[DFT (r2SCAN)] Co6Fe5Mn [Immm], (101) slab: surface energy σ = 2.89 J/m^2
[Boltzmann equation in r2SCAN+rVV10, with Se's mass set to 300] ZnAlPSe [R3m], temperature: 300, mass of: Se, mass: 300.0: Tr(κph)/3 at T = 300 K from the phonon Boltzmann equation at the r2SCAN level, with one atomic species assigned a different mass = 20.81 W/m-K, phonon thermal conductivity κph in the highest-κ direction at 300 K, from the Boltzmann equation with r2SCAN and a modified mass for one element = 23.10 W/m-K, lattice thermal conductivity along the least conductive direction at 300 K (BTE, r2SCAN, one element's atomic mass modified) = 16.23 W/m-K, ratio of κph along the most conductive direction to that along the least conductive at 300 K with one element assigned a different mass (Boltzmann transport, r²SCAN meta-GGA) = 1.42, mean phonon thermal conductivity of the isotopically pure crystal at 300 K from the Boltzmann transport equation in r2SCAN, with the mass of one element altered = 24.17 W/m-K, mean relative phonon linewidth at 300 K (BTE, r2SCAN, one element's mass changed) = 0.55 %
[hybrid DFT (HSE06)] Mg3Nb6O11 [P-3m1]: calculated Eg (direct) = 1.69 eV
[DFT (r2SCAN)] Cs2Mg3Te4 [Ibam]: calculated bandgap = 3.11 eV
[r2SCAN+rVV10] CdCu2S3SeSn [Cm]: E_form = -0.51 eV atom⁻¹
[DFT (r2SCAN)] Y2MgTe4 [Fd-3m], (111) surface: surface energy σ = 0.53 J/m^2
[Boltzmann equation in r2SCAN] BeCdSn2P4 [I-4]: off-diagonal share of the lattice thermal conductivity at 300 K from r2SCAN Boltzmann transport = 0.28 %, κph anisotropy ratio (max/min, 300 K, r2SCAN-BTE) = 1.08, r2SCAN BTE phonon thermal conductivity κph in the direction of poorest heat conduction at 300 K = 17.21 W/m-K, mean phonon Γ/ω at 300 K (r2SCAN BTE) = 0.54 %, avg. lattice thermal conductivity (LTC) at 300 K with the r2SCAN meta-GGA = 18.1 W/m-K
[DFT (r2SCAN)] CuLi2Sn [F-43m]: lowest principal plasma energy = 6.81 eV, intermediate principal plasma energy normalized to the largest = 1, solar absorptance of a flat surface = 29 %, visible light transmittance of a film 10 nm thick = 88 %, negative of the ratio of the real to the imaginary part of the permittivity at 633 nm = 3.96, optical reflectance for 633 nm light = 83 %
[DFT (r2SCAN)] Pd4Ti3 [R-3]: net magnetic moment μ = 0.00 Bohr magnetons per atom
[DFT (r2SCAN)] CNb2 [P-3m1], (01-12) slab: surface energy σ = 2.70 J/m^2
[DFT (r2SCAN)] zircon LuO4V: E_form = -3.25 eV atom⁻¹
[DFT (r2SCAN)] Mg4Nb2O9 [P-3c1]: largest principal value of the r2SCAN BTE lattice thermal conductivity tensor at 300 K = 7.96 W/m-K, κL(isotopically pure)/κL(natural) − 1 (r2SCAN, 300 K) = 1.02 %
[Boltzmann equation in PET-MAD, on a structure that the potential relaxed and DFT didn't] TeZn [F-43m], temperature: 300: isotropic average of the lattice thermal conductivity κl at 300 K from MLP-based BTE calculations = 28.28 W/m-K, BTE-calculated κ_latt in the direction of easiest heat flow at 300 K (ML interatomic potential) = 28.28 W/m-K, smallest principal value of the MLIP-based BTE lattice thermal conductivity tensor at 300 K = 28.28 W/m-K, highest-to-lowest directional ratio of lattice thermal conductivity κl at 300 K obtained by solving the BTE with a machine learning potential (MLP) = 1.00, mean lattice contribution to the thermal conductivity at 300 K with all elements monoisotopic (Boltzmann equation, machine-learnt potential) = 29.64 W/m-K, phonon ⟨Γ/ω⟩ at 300 K (MLIP, BTE) = 0.95 %; vs measured: thermal conductivity 0.18 W/(cm K) (cubic, 300 K)
[DFT (r2SCAN)] MnPt3 [I4/mmm]: calculated density = 17.69 g/cc, decomposition energy (negative if stable) = 78 meV atom⁻¹, cohesive energy = 5.50 eV atom⁻¹, total density of states (TDOS) at EF = 1.07 per eV per atom
[TASK] cubic SeZn: calculated direct–fundamental bandgap difference (TASK) = 0.00 eV
[DFT (r2SCAN)] Fe4CoSi [P4/mmm]: maximum on-site magnetic moment = 2.94 Bohr magnetons, magnetic polarization J = 0.00 T, absolute value of the spin polarization at EF = 0.00 %, energetic preference for ferromagnetism over the lowest-lying alternative ordering = -14 meV per magnetic atom
[DFT (r2SCAN)] cubic BaZrO3 [Pm-3m], (211) surface: surface energy σ = 1.42 J/m^2
[hybrid DFT (HSE06)] MgO6Ru2 [P4_2/mnm]: calculated Eg (direct) = 1.45 eV
[hybrid DFT (HSE06)] Bi3LaTe6 [P2_1/m]: calculated Eg (direct) = 1.12 eV
[r2SCAN, Reuss's bound at 300 K] YNiSi3 [Cmmm]: bulk modulus in the Reuss approximation at T = 300 K from the r2SCAN meta-GGA = 121.0 GPa
[DFT (r2SCAN)] AsPd2Se [P2_1/c]: shear modulus of elasticity = 25 GPa, Young modulus = 68 GPa
[r2SCAN+rVV10] D022 Al3Nb, (101) slab: work function Φ = 4.48 eV
[hybrid DFT (HSE06)] CaGeO3 wollastonite [P-1]: calculated Eg (direct) = 5.56 eV, calculated electronic band gap Eg with SOC included = 5.43 eV, calculated density = 3.66 g/cc, decomposition energy (negative if stable) = -14 meV atom⁻¹; vs measured: density 3.75 g/cm³ (wollastonite type)
[LDA against the same mixture relaxed again] Cu2LaMg [P6_3/mmc], compare: mixture: ΔE_LDA vs. competing-phase mixture = 25 meV atom⁻¹